Relaxed structures from a DFT study of one Zr atom on free-standing monolayer 1T-PtS2 with one S vacancy in the upper face

They can include metastable forms and reference structures, such as a clean host or a free molecule. Learned potentials proposed many of the starting structures, and made any amorphous part.

A slab (Pt16S31Zr), relaxed in r2SCAN+rVV10:
48
Lattice="14.0943 0 0 -7.0471 12.206 0 0 0 16" pbc="T T F"
S 3.726 2.2 6.66
S 10.36 2.2 6.66
S 7.043 7.946 6.66
S -0.004 2.078 6.768
S 7.043 2.07 6.809
S -1.771 5.133 6.803
S 1.763 5.133 6.804
S 5.272 5.138 6.809
S 8.814 5.138 6.809
S -3.529 8.178 6.803
S -0.004 8.184 6.792
S 3.521 8.178 6.803
S -5.292 11.237 6.768
S -1.762 11.24 6.803
S 1.754 11.24 6.803
S 5.284 11.237 6.768
Pt 1.801 1.089 7.965
Pt 12.285 1.089 7.965
Pt -0.004 4.117 8.034
Pt 7.043 4.115 8.034
Pt -1.765 7.167 8.049
Pt 1.757 7.167 8.049
Pt -3.526 10.217 8.033
Pt -0.004 10.218 8.049
Pt 3.518 10.217 8.033
Pt 7.043 10.168 7.965
Pt 5.296 1.071 8.052
Pt 8.79 1.071 8.052
Pt 3.534 4.124 8.052
Pt 10.553 4.124 8.052
Pt 5.281 7.15 8.052
Pt 8.805 7.15 8.052
Zr -0.004 0.046 9.34
S 7.043 0.028 9.327
S 3.494 0.052 9.278
S 10.592 0.052 9.278
S -1.758 3.073 9.278
S 1.75 3.073 9.278
S 5.289 3.102 9.295
S 8.797 3.102 9.294
S -0.004 6.142 9.291
S 7.043 6.141 9.294
S -3.512 6.159 9.327
S 3.504 6.159 9.327
S -5.307 9.22 9.277
S -1.772 9.205 9.291
S 1.764 9.205 9.291
S 5.299 9.22 9.277

A slab (Pt16S31Zr), relaxed in r2SCAN+rVV10:
48
Lattice="14.0943 0 0 -7.0471 12.206 0 0 0 16" pbc="T T F"
S 10.305 2.188 6.544
S 0.07 2.112 6.653
S 5.253 11.089 6.653
S 7.015 2.045 6.81
S 3.55 2.069 6.775
S -1.797 5.113 6.806
S 1.716 5.097 6.802
S 5.254 5.104 6.797
S 8.784 5.109 6.809
S 7.031 8.097 6.775
S -3.557 8.154 6.819
S -0.043 8.162 6.816
S 3.491 8.171 6.802
S -5.32 11.209 6.776
S -1.793 11.21 6.819
S 1.721 11.206 6.806
Pt 1.735 1.047 7.97
Pt 8.782 1.037 8.049
Zr 12.111 1.145 7.961
Pt -0.037 4.085 8.041
Pt 3.487 4.082 8.045
Pt 7.012 4.089 8.047
Pt 10.54 4.082 8.049
Pt 1.73 7.138 8.046
Pt 5.256 7.145 8.045
Pt -3.567 10.197 8.047
Pt 3.491 10.196 8.041
Pt 7.008 10.18 7.97
Pt 5.255 1.033 8.069
Pt -1.796 7.139 8.066
Pt 8.78 7.138 8.069
Pt -0.034 10.192 8.066
S 3.444 0.03 9.28
S 7.041 0.027 9.309
S 1.713 3.039 9.267
S 5.251 3.078 9.3
S 8.774 3.072 9.299
S -0.024 6.111 9.299
S 3.489 6.123 9.292
S 7.007 6.12 9.3
S 10.544 6.095 9.309
S -1.802 9.178 9.315
S 1.742 9.171 9.299
S 5.272 9.203 9.267
S 8.743 9.208 9.28
Pt 13.956 0.08 9.415
S -1.777 3.192 9.456
S 3.394 12.149 9.456

A slab (Pt16S31Zr, net moment 2 μB), relaxed in r2SCAN+rVV10:
48
Lattice="14.0943 0 0 -7.0471 12.206 0 0 0 16" pbc="T T F"
Zr 7.039 12.203 6.153
S 3.721 2.151 7.161
S 10.37 2.153 7.161
S 7.047 7.908 7.162
S 5.22 11.154 7.234
S 7.044 2.036 7.299
S -0.002 2.097 7.251
S -1.771 5.114 7.322
S 1.762 5.114 7.325
S 5.283 5.086 7.299
S 8.806 5.087 7.301
S -3.506 8.12 7.323
S -0.002 8.139 7.346
S 3.503 8.118 7.313
S -5.234 11.159 7.255
S -1.74 11.178 7.325
S 1.732 11.185 7.313
Pt 1.732 1.003 8.424
Pt 12.358 1.008 8.414
Pt 7.048 10.202 8.416
Pt 5.283 1.026 8.542
Pt 8.806 1.027 8.54
Pt 3.528 4.066 8.542
Pt 7.044 4.069 8.545
Pt 10.561 4.067 8.543
Pt 5.29 7.116 8.54
Pt 8.8 7.116 8.543
Pt 3.495 10.158 8.544
Pt -0.002 4.097 8.555
Pt -1.76 7.124 8.601
Pt 1.758 7.126 8.601
Pt -3.502 10.158 8.556
Pt 0 10.169 8.601
S 3.454 0.04 9.744
S 10.634 0.035 9.736
S 1.761 2.975 9.745
S 12.329 2.975 9.744
S 5.345 9.195 9.738
S 8.74 9.194 9.745
S 7.045 0.008 9.83
S 5.281 3.051 9.788
S 8.807 3.05 9.788
S -0.001 6.106 9.847
S 3.527 6.101 9.83
S 7.043 6.105 9.788
S 10.564 6.101 9.832
S -1.762 9.156 9.847
S 1.784 9.17 9.831

A slab (Pt16S31Zr, net moment 2 μB), relaxed in r2SCAN+rVV10:
48
Lattice="14.0943 0 0 -7.0471 12.206 0 0 0 16" pbc="T T F"
S 3.727 2.155 6.661
S 10.363 2.154 6.66
S 7.045 7.901 6.66
S -0.002 2.032 6.769
S 7.045 2.025 6.808
S -1.769 5.088 6.804
S 1.765 5.088 6.804
S 5.274 5.092 6.809
S 8.816 5.092 6.808
S -3.527 8.133 6.804
S -0.002 8.138 6.793
S 3.523 8.133 6.804
S -5.29 11.192 6.769
S -1.76 11.194 6.804
S 1.756 11.194 6.803
S 5.286 11.192 6.769
Pt 1.803 1.043 7.966
Pt 12.287 1.044 7.967
Pt -0.002 4.072 8.034
Pt 7.045 4.07 8.034
Pt -1.764 7.122 8.05
Pt 7.045 10.123 7.966
Pt -3.524 10.172 8.035
Pt -0.002 10.173 8.05
Pt 3.52 10.172 8.034
Pt 5.297 1.026 8.052
Pt 8.792 1.026 8.051
Pt 3.535 4.079 8.052
Pt 10.555 4.078 8.051
Pt 1.759 7.122 8.05
Pt 5.283 7.105 8.052
Pt 8.807 7.105 8.052
Zr -0.002 0.001 9.34
S 3.496 0.007 9.279
S 10.593 0.008 9.278
S 1.752 3.027 9.279
S 12.337 3.028 9.278
S 5.291 3.057 9.294
S 8.799 3.057 9.293
S -3.51 6.113 9.327
S -0.002 6.097 9.292
S 3.506 6.114 9.328
S 7.045 6.095 9.294
S -1.77 9.159 9.292
S 1.766 9.16 9.292
S 5.301 9.175 9.278
S 8.789 9.175 9.278
S -0.002 12.189 9.327

A slab (Pt16S31Zr, net moment 2 μB), relaxed in r2SCAN+rVV10:
48
Lattice="14.0943 0 0 -7.0471 12.206 0 0 0 16" pbc="T T F"
S 0.187 2.168 6.297
S 5.261 10.973 6.309
S 10.44 2.108 6.402
S -5.259 11.174 6.43
S 3.619 2.073 6.486
S 1.788 5.063 6.522
S 5.314 5.071 6.545
S 7.062 8.04 6.488
S -3.497 8.113 6.529
S 0.013 8.131 6.549
S 3.558 8.13 6.524
S -1.728 11.178 6.53
S 7.079 2.026 6.562
S -1.742 5.091 6.565
S 8.833 5.062 6.561
S 1.766 11.169 6.568
Zr 12.424 0.977 7.359
Pt 1.755 0.959 7.638
Pt 7.095 10.209 7.641
Pt -3.515 10.167 7.733
Pt 5.29 1.006 7.785
Pt 8.817 0.977 7.84
Pt 3.537 4.039 7.788
Pt 0.037 4.077 7.79
Pt 7.069 4.057 7.81
Pt 10.611 4.08 7.837
Pt -1.744 7.119 7.805
Pt 1.79 7.104 7.771
Pt 5.319 7.126 7.789
Pt 8.822 7.122 7.784
Pt 3.534 10.137 7.795
Pt 0.009 10.157 7.807
S -5.322 9.225 8.95
S -3.604 12.202 8.949
S 1.764 2.96 8.989
S 5.296 3.034 9.044
S -3.521 6.111 9.045
S 0.041 6.088 9.035
S 3.544 6.092 9.029
S 7.068 6.103 9.044
S 1.794 9.125 9.038
S -1.771 9.158 9.044
S 5.365 9.2 8.993
S -0.008 12.2 9.047
S 8.838 3.035 9.067
S -1.677 3.455 9.358
S 3.211 11.93 9.363
Pt 11.825 1.308 9.703

A slab (Pt16S31Zr, net moment 2 μB), relaxed in r2SCAN+rVV10:
48
Lattice="14.0943 0 0 -7.0471 12.206 0 0 0 16" pbc="T T F"
Pt 7.649 9.713 6.364
S 7.022 7.607 6.725
S -4.973 11.452 6.678
S -0.057 2.12 7.019
S 5.192 11.291 7.011
S 7.022 2.012 7.145
S 3.558 2.101 7.09
S 10.512 2.056 7.134
S 8.804 5.043 7.117
S -1.797 5.119 7.108
S 1.757 5.123 7.111
S 5.23 5.074 7.134
S -3.556 8.148 7.066
S -0.018 8.173 7.114
S 3.504 8.178 7.093
S -1.778 11.208 7.118
S 1.747 11.21 7.148
Pt 1.616 1.051 8.225
Pt 12.39 1.076 8.293
Pt -0.025 4.115 8.327
Pt 5.277 7.123 8.294
Pt 8.781 7.075 8.296
Pt -1.792 7.154 8.349
Pt -3.576 10.211 8.283
Pt 5.224 1.027 8.382
Pt 8.813 1.026 8.405
Pt 3.482 4.082 8.394
Pt 7.017 4.055 8.362
Pt 10.558 4.072 8.38
Pt 1.751 7.16 8.356
Pt -0.025 10.198 8.376
Pt 3.526 10.207 8.351
Zr 7.172 10.706 8.532
S 3.377 0.024 9.549
S 7.01 0.017 9.636
S 10.647 0.03 9.61
S 1.668 2.994 9.565
S -1.731 3.057 9.599
S 5.247 3.058 9.633
S 8.788 3.069 9.636
S -3.54 6.136 9.608
S -0.017 6.14 9.604
S 7.024 6.107 9.564
S 3.516 6.164 9.617
S 8.817 9.107 9.616
S -1.842 9.189 9.585
S 1.758 9.183 9.616
S 5.322 9.196 9.564

A slab (Pt16S31Zr, net moment 2 μB), relaxed in r2SCAN+rVV10:
48
Lattice="14.0943 0 0 -7.0471 12.206 0 0 0 16" pbc="T T F"
S 5.557 11.388 6.242
S 3.489 7.922 6.406
S 0.016 2.038 6.508
S 7.072 8.092 6.534
S -5.249 11.211 6.464
S 3.561 2.037 6.582
S 7.072 2.016 6.634
S 10.573 2.031 6.638
S -1.761 5.074 6.595
S 1.788 5.085 6.572
S 5.302 5.063 6.59
S 8.826 5.066 6.621
S -3.51 8.114 6.574
S 0.001 8.123 6.639
S -1.72 11.202 6.577
S 1.737 11.199 6.609
Zr 3.918 10.073 7.523
Pt 1.731 0.99 7.714
Pt 12.429 1.005 7.749
Pt 7.089 10.224 7.66
Pt 0.017 4.05 7.798
Pt 3.528 4.043 7.84
Pt 5.312 7.127 7.812
Pt 8.811 7.132 7.833
Pt -3.525 10.175 7.773
Pt 5.287 1.006 7.858
Pt 8.857 1.026 7.911
Pt 10.596 4.046 7.874
Pt 7.058 4.065 7.869
Pt -1.767 7.104 7.856
Pt 1.754 7.088 7.882
Pt -0.017 10.139 7.898
S 1.741 2.983 9.04
S -5.327 9.232 8.999
S -3.591 12.19 9.03
S -1.692 2.979 9.066
S 5.287 3.044 9.109
S 8.814 3.063 9.13
S 0.007 6.064 9.092
S 3.559 6.088 9.083
S 7.035 6.128 9.08
S 10.558 6.1 9.099
S -1.818 9.158 9.081
S 0.016 12.196 9.119
S 5.533 9.135 9.174
S 10.711 0.389 9.377
S 1.353 8.883 9.442
Pt 2.83 10.536 9.758

A slab (Pt16S31Zr), relaxed in r2SCAN+rVV10:
48
Lattice="14.0943 0 0 -7.0471 12.206 0 0 0 16" pbc="T T F"
S 7.013 7.836 6.541
S 5.15 11.218 6.645
S -5.217 11.211 6.652
S -0.031 1.998 6.769
S 3.534 2.042 6.769
S 7.016 2.002 6.792
S 10.496 2.046 6.769
S -1.796 5.053 6.813
S 1.733 5.052 6.814
S 5.247 5.057 6.806
S 8.784 5.058 6.806
S -3.55 8.098 6.801
S -0.031 8.092 6.811
S 3.487 8.097 6.802
S -1.804 11.148 6.795
S 1.746 11.148 6.797
Pt 1.742 0.982 7.964
Pt 5.248 0.983 8.039
Pt 8.784 0.984 8.04
Pt 12.288 0.986 7.964
Pt -0.032 4.022 8.041
Pt 7.015 4.033 8.043
Pt 5.257 7.09 8.046
Pt 8.772 7.093 8.044
Zr 7.003 9.92 7.959
Pt -3.557 10.136 8.034
Pt -0.03 10.14 8.041
Pt 3.499 10.136 8.036
Pt 3.49 4.037 8.063
Pt 10.54 4.04 8.065
Pt -1.794 7.086 8.061
Pt 1.731 7.085 8.062
S 1.716 2.971 9.274
S 5.259 3.012 9.295
S 8.772 3.013 9.295
S 12.315 2.973 9.275
S -0.032 6.06 9.31
S 3.511 6.085 9.305
S 7.016 6.067 9.295
S 10.518 6.09 9.304
S -1.796 9.134 9.294
S 1.737 9.134 9.294
S -3.589 12.174 9.26
S -0.031 12.17 9.286
S 3.528 12.175 9.262
S -5.204 9.08 9.447
Pt 7.014 12.054 9.412
S 5.136 9.07 9.459

A slab (Pt16S31Zr, net moment 2 μB), relaxed in r2SCAN+rVV10:
48
Lattice="14.0943 0 0 -7.0471 12.206 0 0 0 16" pbc="T T F"
S 10.33 2.176 6.54
S 0.094 2.099 6.643
S 5.271 11.084 6.655
S 7.036 2.033 6.801
S 3.571 2.056 6.766
S -1.778 5.1 6.798
S 1.734 5.083 6.793
S 5.274 5.092 6.787
S 8.804 5.096 6.801
S -3.537 8.142 6.81
S -0.023 8.149 6.807
S 7.049 8.088 6.767
S 3.51 8.158 6.793
S -5.3 11.197 6.768
S -1.773 11.198 6.809
S 1.742 11.194 6.799
Pt 1.759 1.034 7.962
Pt 8.803 1.025 8.041
Zr 12.142 1.149 7.964
Pt -0.018 4.071 8.034
Pt 3.507 4.07 8.036
Pt 7.032 4.077 8.038
Pt 10.559 4.071 8.043
Pt 1.749 7.125 8.037
Pt 5.275 7.133 8.037
Pt -3.547 10.185 8.038
Pt 3.51 10.183 8.034
Pt 7.028 10.169 7.963
Pt 5.277 1.021 8.06
Pt -1.776 7.127 8.057
Pt 8.799 7.127 8.059
Pt -0.013 10.179 8.056
S 3.466 0.017 9.272
S 7.062 0.015 9.3
S 1.735 3.027 9.259
S 5.271 3.066 9.291
S 8.793 3.06 9.292
S -0.005 6.099 9.291
S 3.509 6.11 9.283
S 7.027 6.108 9.291
S 10.563 6.086 9.301
S -1.782 9.166 9.306
S 1.76 9.157 9.291
S 5.292 9.19 9.259
S 8.764 9.196 9.272
Pt 13.986 0.065 9.413
S 3.417 12.137 9.445
S -1.76 3.19 9.46
